We ran r2SCAN+U on Na7Mn2Cl9F2 [C2/m] and found that its maximum on-site magnetic moment is 4.20 μ_B, its magnetisation μ_0M is 0.00 T and its energy gain of the FM state over the most stable alternative spin configuration is -22 meV per magnetic atom.
When AgCO3 [Ama2] is calculated with rev-vdW-DF2, the signed distance to the hull of all other phases (positive above) is 51 meV atom⁻¹ and the density of states at the Fermi level is 0.38 per eV per atom.
We ran r2SCAN, of the electrons alone, at long wavelengths on Ca3MgSi2O8 [P21/c] and found that its optical index n is 1.743 and its refractive index anisotropy (Δn) is 0.024. As measured, it has a refractive index of 1.711 (merwinite, at 589 nm) and a size of the birefringence of 0.016 (merwinite).
When strontium metavanadate [C2/m] (treated as non-magnetic) is calculated with r2SCAN+rVV10, the calculated E_g^dir is 1.75 eV.
When Magnéli phase V5O9 [P-1] is calculated with r2SCAN+U, the maximum on-site magnetic moment is 1.41 μ_B, the magnetisation μ_0M is 0.57 T and the energy gain of the FM state over the most stable alternative spin configuration is 7 meV per magnetic atom.
We ran r²SCAN on Ta2TcRh [Fm-3m] and found that its volume per atom is 15.9 A^3/atom.
When GeH3AsO6 [P63] is calculated with r²SCAN, the mass density is 4.16 g cm⁻³, the signed distance to the hull of all other phases (positive above) is 34 meV atom⁻¹ and the atomisation energy per atom is 4.08 eV atom⁻¹.
When NiCoO2 [Fd-3m] is calculated with PBE+U, the volume per atom is 9.8 A^3/atom.
We ran r2SCAN with independent particles and HSE06's gap, where absorption reaches 1 per μm on Hg2PtI6 [P-1] (gap: HSE06, wavelength: 589, thickness: 500) (remark: by direct transitions alone, 0.37 eV above the indirect gap) and found that its photon energy at which the absorption coefficient reaches 1 μm⁻¹ is 2.41 eV.
When VSeCl [P-3m1] is calculated with r2SCAN+rVV10, the volume per atom is 21.6 A^3/atom.
When BaMgZnP2 [P-3m1] is calculated with r²SCAN, the shear modulus is 42 GPa and the Young's modulus (Y) is 101 GPa.
When thortveitite-type Ca2As2O7 [C2/m] is calculated with r2SCAN+rVV10, the calculated band gap E_g is 4.45 eV.
When YCo4B4 [P42/nmc] is calculated with GGA-PBEsol, the volume per atom is 9.4 A^3/atom.
We ran r²SCAN on CuAu3 [Pmmn] and found that its shear modulus is 22 GPa and its Young's modulus (Y) is 63 GPa.
When Cs4Mg4Pb3 [I4/mmm] is calculated with r²SCAN, the heat of formation is -0.17 eV atom⁻¹.
When KInP [C2/m] is calculated with r2SCAN+rVV10, the calculated band gap E_g is 0.88 eV.